Calculated properties

Within GGA-PBEsol, orthorhombic indium aluminum nitride InAl₂N₃ (Cmc2₁) is found to have a mean electronic dielectric constant ε_∞ of 5.529 and a directionally averaged long-wavelength refractive index of 2.351. The (110) surface of AgCd (Pm-3m) (9.4 Å film) was studied in GGA-PBEsol, where its WF equals 4.45 eV. A Pd atom occupying a Li lattice site (Pd_Li) in ferroelectric TaLiO₃ (R3c) (on 1 of 8 sublattice sites) was studied in PET-OMat-S (machine-learned potential), where its energy of substitution equals 5.19 eV. Within GGA-PBEsol, the (0 0 1) surface of orthorhombic hafnium titanium nitride Hf₂TiN₃ (Immm) (14.0 Å thick layer) is found to have a ⟨d_NN⟩ of 2.147 angstrom, a slab thickness between the outermost nuclei of 12.30 angstrom and a closest atom–atom distance of 2.050 angstrom.